Computed values

formula & space group & case & functional & remark & result & experimental value \\
\hline
CdZn5SSe5 & Cm, monoclinic & - & PBEsol & - & harmonic average of the effective mass of holes over crystal directions 0.284 mₑ; G_H 25.64 GPa; Young's modulus (Voigt–Reuss–Hill average) 67.84 GPa; Poisson's ratio from the Hill-averaged bulk and shear moduli 0.323; longitudinal wave velocity of the polycrystalline aggregate 4.307 km s⁻¹ & - \\
LaPdSn & P63/mmc, hexagonal & - & PET-MAD-S 1.6 (machine-learned potential) & doubtful: it relaxed to a cell whose proportions differ from the given one's by over 8% & G_H 17.46 GPa; Young's modulus (Voigt–Reuss–Hill average) 48.16 GPa; Poisson's ratio from the Hill-averaged bulk and shear moduli 0.380; longitudinal wave velocity of the polycrystalline aggregate 3.378 km s⁻¹; polycrystalline transverse sound velocity 1.489 km s⁻¹; Debye temperature from elastic constants 169.8 K & - \\
MgZnTh2N4 & Pmm2, orthorhombic & - & rVV10+SOC & - & B_0 102 GPa & - \\
Cu3Au-type Mn3Ge & - & (001) plane strained biaxially by -2% & optB86b-vdW & - & net spin moment 1.3 μ_B/atom & unstrained Mn3Ge (D0_22, I4/mmm): saturation moment per atom 0.23 μB (298 K, composition Mn3.4Ge) \\